DFT results

* silver nickel indium antimonide (AgNi2InSb) in P3m1, #156: PBEsol bulk elastic modulus 122 GPa
* HfPdGa2 in P4/mmm: HSE06 Debye temperature from elastic constants 301.8 K